Computed values

Crystal & Space group & Case & Theory & Remark & Result \\
\hline
bixbyite In2O3 & Ia-3 & interstitial As, with the pure elements as reservoirs & r2SCAN with HSE06 band edges & a lower state may be missing; an unsure finite-size correction; not checked against measurements & midgap formation energy 0.65 eV; lowest-formation-energy charge state at midgap 3 e \\
gaseous InCpMe2 & - & name: (cyclopentadienyl)dimethylindium & binary-encounter-Bethe (BEB) theory on Hartree-Fock orbitals with an ωB97M-V threshold & not checked against measurements & total electron-impact ionization cross section at 50 eV 20.3 Å²; total electron-impact ionization cross section at 70 eV 21.4 Å²; total electron-impact ionization cross section at 100 eV 20.8 Å²; total electron-impact ionization cross section at 200 eV 16.5 Å²; total electron-impact ionization cross section at 500 eV 9.77 Å²; total electron-impact ionization cross section at 1000 eV 5.96 Å² \\
an isolated pair of neutral Ti and Mo atoms & - & lowest electronic state found, relative to the separate atoms & scalar-relativistic ωB97M-V & not checked against measurements & interaction potential at an internuclear distance of 0.25 Å 9598.2 eV; interaction potential at an internuclear distance of 0.3 Å 6388.7 eV; interaction potential at an internuclear distance of 0.35 Å 4302.1 eV; interaction potential at an internuclear distance of 0.4 Å 2980.7 eV; interaction potential at an internuclear distance of 0.45 Å 2140.6 eV; interaction potential at an internuclear distance of 0.5 Å 1573.6 eV \\
P at the (20-21)[1-210] symmetric tilt grain boundary in hcp Ru & - & substituting for Ru, 1.39 solute atoms per nm² & LAK + Landauer transport & the same calculation in r2SCAN missed its lab check on pure metals' clean boundaries; may not be converged & added area-specific resistance vs. the undoped boundary 0.073 fΩ m²; RA product 0.540 fΩ m²; electron reflection coefficient R (mean) 44.9 %; Landauer–Büttiker conductance per unit area 0.8312 ×10¹⁵ S/m² \\
amorphous InGaZnO$_4$ cooled from the melt at 270 K/ps & - & O atom (bonded to 1 In and 2 Ga; 1.62 Å from the defect) at interstitial H (charge -1; as a hydroxyl; nearest metals Zn at 2.5 Å, Ga at 2.6 Å, Zn at 2.6 Å, Ga at 2.8 Å and In at 2.8 Å) & LAK on r2SCAN geometries & such values missed their lab check; a learned potential made the glass; it may ionize in a larger cell; metals trap two of the electrons, and in HSE06 such forms are almost never as stable as charge +1 & nuclear quadrupole coupling constant C_Q of ¹⁷O 3.43 MHz \\
a-In–Ga–Zn–O with cation ratio In:Ga:Zn = 1:1:2 & - & O atom (bonded to 2 In and 2 Zn; 3.77 Å from the defect) at interstitial H (charge -1; as a hydroxyl; nearest metals Zn at 2.3 Å, Zn at 2.4 Å, In at 2.5 Å, Zn at 2.8 Å and Zn at 3.1 Å) & HSE06 on r2SCAN geometries & such values missed their lab check; a learned potential made the glass; metals trap two of the electrons, and in HSE06 such forms are almost never as stable as charge +1 & nuclear quadrupole coupling constant C_Q of ¹⁷O -1.88 MHz \\
bare Cu(111) & - & ordered monolayer of the phosphonic acid C4H11O3P (R-PO(OH)2 → RPO3* + H2, R = butyl), 5.21 molecules per nm², 2 per cell & BEEF-vdW on rev-vdW-DF2 geometries & this kind of calculation missed its lab check; such changes were mostly too negative; includes a rearrangement of the surface; without spin, though the layer may be magnetic & work function shift relative to the uncoated surface -0.31 eV \\
the second transition state in the aqueous cleavage of the Si-O bond of SiF3-OSi(OH)3 (a cluster model of SiO2) by HCl & - & 3 further explicit waters, etchant at 1 mol/L, its parts already together, associative path; at this point: H transfer & B3LYP-D4/C-PCM & - & Si–O_LG distance (LG: leaving group) 1.831 Å; modulus of the imaginary frequency ω$_i$ 510 cm-1 \\
the aqueous reaction H3PO4 + Al(OH)2(SbH2)(H2O) → P(O)(OH)2(OAl(OH)2(H2O)) + SbH3 & - & undissociated molecules at 1 mol/L in pure water, no explicit solvent & r2SCAN-D4/SMD//B3LYP-D4 & checked against only a few measurements & reaction free energy at 25 °C -126.6 kJ/mol \\
step Ti(N(CH$_3$)$_2$)* → Ti* + N(CH$_3$)$_2$* on the Si/Ti-terminated Ti$_5$Si$_3$(0001) surface & - & - & r2SCAN+rVV10//rev-vdW-DF2 & this method puts whole depositions too far uphill; run without spin, with rev-vdW-DF2's change with spin added; the program warned about an electronic state & reaction energy with each species adsorbed separately -0.08 eV \\
butanal adsorbed on Si0.5Ge0.5(100)-(2×1), with one H on each dimer atom & - & molecularly adsorbed at 0.82 per nm² & ωB97M-V//r2SCAN+rVV10 & not checked against measurements; one random arrangement of the alloy; at best metastable, as a reacted form is lower in r2SCAN+rVV10 & adsorption energy (negative if bound) -0.48 eV \\
gas-phase ion-pair formation e⁻ + Al(nPr)Cl2 → Al(nPr)Cl⁺ + Cl⁻ + e⁻ & - & - & ωB97M-V//ωB97X-D3(BJ) & not checked against measurements & reaction threshold energy from thermochemistry at 0 K 8.01 eV \\
stack of two identically oriented 1H-MoSe$_2$ monolayers with no lateral offset & - & layers pressed together at 4 GPa, registry given from bottom to top, anions as capital letters & rev-vdW-DF2 & not checked against measurements; sensitive to the choice of valence shells & H − H(AbA BcB) 217.95 meV per unit cell; distance from the top atomic plane of the lower layer to the bottom atomic plane of the upper layer 3.410 Å \\
GaF$_3$(01$\bar{1}$2) with a single GaF$_3$ unit added & - & reaction Ga* + F* + HCl(g) → GaCl* + HF(g) at the added Ga atom (originally bonded to 6 F), 2.01 nm² surface cell & RPBE//r2SCAN+rVV10 & not checked against measurements & reaction energy of the ligand uptake step -0.33 eV \\
Re on B's site in free-standing monolayer h-BN & - & - & r2SCAN+rVV10 + spin-orbit coupling & such values missed their lab check & charge-state transition level (+/0) referenced to the VBM 1.39 eV; (+1/0) transition level referenced to vacuum -4.65 eV; charge-state transition level (0/-) referenced to the VBM 4.54 eV; (0/-1) transition level referenced to vacuum -1.50 eV \\
amorphous In-Ga-Zn oxide (In:Ga:Zn = 4:2:3) & - & O atom (bonded to 3 In and 1 Zn; 2.53 Å from the defect) at an O vacancy (charge 0; the missing O was bonded to 4 In; nearest metals In at 2.2 Å, In at 2.2 Å, In at 2.4 Å, In at 2.4 Å and In at 3.1 Å) & r2SCAN & not checked against measurements; a learned potential made the glass; with the core hole its sign may differ & initial-state O 1s core-level binding energy shift relative to the O average in the defect-free film -0.15 eV; change in the atom's initial-state O 1s binding energy on introducing the defect 0.12 eV \\